{"formula": "antipolar Pbca ZrO2 (011) slab in vacuum (8 cation layers)", "case": "indexed on a 10.1 × 5.3 × 5.1 Å cell, with 3 H2O taken up on each face per 74 Å² cell", "xc": "LDA on r2SCAN+rVV10 geometries", "remark": "not checked against measurements; sensitive to the arrangement of H", "magnitude of the vacuum-level step across the film [eV]": 0.03}
{"formula": "substrate-free TiO2 film (tetragonal rutile, P42/mnm) with (101) orientation and 6 layers of cations", "case": "2×1 cell, with 5 HF taken up on each face per 50 Å² cell", "xc": "PBEsol on r2SCAN+rVV10 geometries", "remark": "not checked against measurements; some molecules are loosely bound and turn easily; sensitive to the arrangement of H", "magnitude of the vacuum-level step across the film [eV]": 0.00}
{"formula": "substrate-free Hf0.5Zr0.5O2 film 6 cation layers thick, cut parallel to the (010) plane of the non-polar Pbcn crystal", "case": "indexed on a 4.9 × 5.7 × 5.2 Å cell, Hf and Zr in alternate planes, with 1 H2O taken up on each face per 26 Å² cell", "xc": "r2SCAN on r2SCAN+rVV10 geometries", "remark": "not checked against measurements; it may have no barrier to the lower form; sensitive to the arrangement of H; only metastable", "magnitude of the vacuum-level step across the film [eV]": 0.39}
{"formula": "free-standing α-Al2O3(0001) slab (corundum, R-3c) with 8 cation layers", "case": "indexed on a 4.8 × 4.8 × 13.0 Å cell, with 2 H2O taken up on each face per 20 Å² cell", "xc": "r2SCAN on r2SCAN+rVV10 geometries", "remark": "not checked against measurements; some molecules are loosely bound and turn easily; sensitive to the arrangement of H", "magnitude of the vacuum-level step across the film [eV]": 0.00}
{"formula": "unsupported 8-cation-layer HfO2 (011) slab cleaved from the monoclinic P21/c phase", "case": "with 5 H2O taken up on each face per 37 Å² cell", "xc": "PBEsol on r2SCAN+rVV10 geometries", "remark": "not checked against measurements; some molecules are loosely bound and turn easily; sensitive to the arrangement of H", "magnitude of the vacuum-level step across the film [eV]": 0.02}
{"formula": "unsupported MgO(110) film (NaCl structure, Fm-3m, 10 cation layers)", "case": "2×2 cell, with 2 HCl taken up on each face per 50 Å² cell", "xc": "r2SCAN+rVV10", "remark": "not checked against measurements; sensitive to the arrangement of H", "magnitude of the vacuum-level step across the film [eV]": 0.00, "change in ionization potential relative to the bare film (from the bulk VBM, averaged over both surfaces) [eV]": 2.17}
{"formula": "free-standing fluorite-type CeO2 (Fm-3m) nanosheet with (100) faces and 6 cation layers", "case": "with 1 NH3 taken up on each face per 29 Å² cell", "xc": "HSE06 on r2SCAN+rVV10 geometries", "remark": "not checked against measurements; sensitive to the arrangement of H", "magnitude of the vacuum-level step across the film [eV]": 0.00, "change in ionization potential relative to the bare film (from the bulk VBM, averaged over both surfaces) [eV]": -1.17}
{"formula": "a free-standing (10-10) film of 6 cation layers cut from wurtzite (P63mc) AlN", "case": "2×1 cell, with 4 H2O taken up on each face per 31 Å² cell", "xc": "r2SCAN on r2SCAN+rVV10 geometries", "remark": "not checked against measurements; sensitive to the arrangement of H", "magnitude of the vacuum-level step across the film [eV]": 0.00}